Calculated properties

1. Ga$_4$Cu$_{15}$Si [P4/mmm, no. 123]: r2SCAN meta-GGA electrons per atom (filled shells, Si 3p) 3.4, band centre from the Fermi level (filled shells, Si 3p) -4.47 eV
2. BiMoO4F [C2/m]: GW (G0W0@r2SCAN) calculated band gap 5.54 eV
3. C$_{11}$H$_7$ClFN$_3$O [P$\bar{1}$, no. 2]: r2SCAN+rVV10 mean Bader basin volume (C) 9.5 Å³, mean Bader basin volume (H) 5.2 Å³, mean Bader basin volume (O) 17.2 Å³, mean Bader basin volume (N) 13.1 Å³, mean Bader basin volume (Cl) 29.1 Å³, mean Bader basin volume (F) 16.9 Å³
4. Al$_7$Sr$_6$O$_{16}$F [I$\bar{4}$2d, no. 122]: r2SCAN meta-GGA electron mass (in the ab plane) 0.54 m_e, electron mass (along c) 0.58 m_e
5. GaIn$_3$Au$_4$Ba$_2$ [P$\bar{4}$m2, no. 115]: r2SCAN meta-GGA states at Fermi level with spin-orbit coupling 0.52 per eV per atom
6. AlZnCu [P2$_1$/m, no. 11]: r2SCAN meta-GGA quadrupole coupling size (Zn) 7.56 MHz, highest NQR line (Zn) 2.18 MHz, field gradient Vzz (Al) 1.19 ×10²¹ V/m², field gradient's asymmetry (Al) 0.42, quadrupole coupling size (Al) 4.22 MHz, highest NQR line (Al) 1.22 MHz
7. GaLaGe [P3m1, no. 156]: r2SCAN meta-GGA permittivity at 633 nm (ε1) 7.4, permittivity at 633 nm (ε2) 18
8. TlV4O10 [P-1]: r2SCAN+U mean Bader charge (Tl) 0.89 e, mean Bader charge (V) 2.28 e, mean Bader charge (O) -1.00 e
9. TiInCuSe$_3$ [Cmcm, no. 63]: r2SCAN meta-GGA elastic constant (C11) 99.7 GPa, elastic constant (C12) 24.6 GPa, elastic constant (C13) 20.0 GPa, elastic constant (C22) 45.4 GPa, elastic constant (C23) 14.1 GPa, elastic constant (C33) 113 GPa
10. Cs$_2$OSeCl$_4$ [Cmcm, no. 63]: r2SCAN+rVV10 hole mass (along a) 1.3 m_e, hole mass (along c) 7.1 m_e
11. CuCoAlO4 [P4_122, tetragonal]: r2SCAN+U shifted to the HSE06 gap calculated onset above band gap 0.14 eV, onset of direct absorption at 10 per μm 2.21 eV, direct absorption at 589 nm 6.9 per μm, efficiency of an ideal solar cell 0.5 μm thick by direct absorption 23.3 %
12. SrZr2Se4 [Cmcm]: r2SCAN+rVV10 unscreened plasma energy of free electrons 1.71 eV, least unscreened plasma energy over polarisations 1.08 eV, lowest plasmon 17.53 eV, sunlight absorbed by an opaque piece 67 %, daylight through a 10 nm film 55 %, width of hyperbolic range 0.31 eV
13. TmFe2O4 [C2/m]: r2SCAN+U bulk modulus 167 GPa
14. Zn$_3$Au$_2$Ca$_2$ [C2/m, no. 12]: r2SCAN meta-GGA states at the Fermi level per eV per atom of its element (Ca 3d) 0.46, states at the Fermi level per eV per atom of its element (Au 5d) 0.041, states at the Fermi level per eV per atom of its element (Zn 3d) 0.006
15. Sn$_4$Co$_4$La$_3$ [C2/m, no. 12]: r2SCAN meta-GGA nearest neighbours (Co–Sn) 2.51 Å, nearest neighbours (La–Co) 3.19 Å
16. ZnMgBa$_2$ [Fm$\bar{3}$m, no. 225]: r2SCAN meta-GGA calculated band gap 0.00 eV
17. Hf2GaC [R3m]: r2SCAN meta-GGA interband ε2 (3 eV) 12, interband ε2 (5 eV) 8.7
18. Tm$_3$CeK$_3$S$_8$ [R$\bar{3}$m, no. 166]: HSE06 hybrid DFT (remark: 4f levels left out) calculated band gap 2.52 eV
19. Ag$_3$Te$_2$ [P$\bar{4}$2$_1$m, no. 113]: r2SCAN+rVV10 permittivity at 633 nm (ε1) 3.8, permittivity at 633 nm (ε2) 3.3
20. NpPa$_6$N$_{12}$ [R$\bar{3}$, no. 148]: r2SCAN meta-GGA formation energy -1.92 eV/atom
21. LiSr4Si4N8F [P4nc]: r2SCAN meta-GGA bulk modulus 132 GPa
22. YTaNi2Sn2 [Pmn21]: r2SCAN meta-GGA mean Bader charge (Y) 1.61 e, mean Bader charge (Ta) 1.22 e, mean Bader charge (Ni) -1.05 e, mean Bader charge (Sn) -0.37 e
23. Ru$_4$ZrSc$_5$ [P4/mmm, no. 123]: r2SCAN meta-GGA states at the Fermi level per eV per atom of its element (Sc 3d) 0.46, states at the Fermi level per eV per atom of its element (Zr 4d) 1.55, states at the Fermi level per eV per atom of its element (Ru 4d) 0.39
24. ScHf3Te8 [R-3m]: r2SCAN+rVV10 electrons per atom (filled shells, Sc 3d) 1.8, band centre from the Fermi level (filled shells, Sc 3d) -1.92 eV, electrons per atom (filled shells, Hf 5d) 2.8, electrons per atom (filled shells, Te 5s) 1.8, band centre from the Fermi level (filled shells, Te 5s) -10.67 eV, electrons per atom (filled shells, Te 5p) 4.4